compound, space group, functional, remark, electron band mass [mₑ]
MgPb7SSe7, P3m1, DFT (LDA), doubtful, 0.28
Mg2Ge2PN3, "C2, #5", DFT (PBEsol), -, 0.23
Mg3Zn3S2Te4, P3m1, DFT (PBEsol), -, 0.20
ordered BeZnSe0.5S1.5, "C2, #5", DFT (PBEsol), -, 0.37
VZnBr4, "C2/m, #12", r2SCAN+rVV10, not the ground state, 0.60
Al6N5As, "P31m, #157", DFT (PBEsol), -, 0.26
AgPbInS3, "Cm, #8", DFT (r2SCAN), doubtful, 0.58
ordered MgSiP0.5Sb1.5, "C2, #5", DFT (PBEsol), -, 0.26
KIrSe2, "R-3m, #166", DFT (PBEsol), -, 0.30
sodium tetrachloroindate (NaInCl4), "I-4, #82", DFT (r2SCAN), -, 0.73
YCuOS, "R-3m, #166", DFT (PBEsol), doubtful, 0.94
ordered CdAs1.5P0.5, "C2, #5", DFT (PBEsol), -, 0.23
La2InFeO6, "R-3, #148", DFT (r2SCAN), not the ground state; doubtful, 4.10
AlGeTe3, "P-31m, #162", rVV10, -, 0.08
ordered WSe0.25S0.75Te, "Cm, #8", HSE06+D3(BJ), doubtful, 0.55
Cs2Zn3Zr2S8, "P-1, #2", r2SCAN+rVV10, doubtful, 1.41
Sc2S2Te, "Immm, #71", DFT (r2SCAN), -, 0.72
RbK2YI6, "R-3, #148", DFT (r2SCAN), doubtful, 2.89
K2Mg3PbP4, "C222, #21", DFT (PBEsol), doubtful: the gap is so narrow that the bands may be inverted, 0.23
sodium antimonite (NaSbO2), "C2/c, #15", DFT (r2SCAN), -, 0.41
Sr3As2, P-3m1, DFT (LDA), -, 0.44
Al3AsSb2, "P3m1, #156", DFT (LDA), -, 0.09
AlFeB2O6, "R-3, #148", r2SCAN+rVV10, not the ground state; doubtful, 7.73
YInSTe, "R3m, #160", DFT (LDA), -, 0.52
KNaZn2P2, P-3m1, DFT (r2SCAN), -, 0.18
ordered In0.25Al0.75P0.25Sb0.75, "R3m, #160", OFR2, -, 0.10
gallium vanadate (GaVO4), "Cmcm, #63", DFT (r2SCAN), doubtful, 3.26
CsScSTe, "R3m, #160", DFT (PBEsol), -, 0.50
LaInSe2, "Pmn21, #31", hybrid DFT (HSE06), -, 1.79
ZrTa3O6, "R-3, #148", DFT (PBEsol), -, 2.32
Li4CuNCl2, "Immm, #71", BEEF-vdW, -, 0.44
ordered In0.4Ga0.2Al0.4N, "R3m, #160", DFT (r2SCAN), -, 0.16